Calculated properties

TiN (titanium mononitride) [Fm3̄m, cubic], cleavage fracture on a (100) plane decorated with S_N substitutional defects, S coverage 2.79 nm⁻², i.e. 1 per 4 surface primitive cells, neutral supercell, 2.12 Å interplanar spacing at the cut, both fracture faces terminated by Ti and N / PBEsol on rescaled r2SCAN geometries (remark: not checked against measurements) / rigid ΔW_sep per S atom (doped minus pure crystal): -1.18 eV / critical stress σc for rigid cleavage, estimated at the r²SCAN peak-stress opening: 28.9 GPa / relative change in cohesive strength vs. the pure crystal (estimated at the r2SCAN peak-stress separation): -13.7 %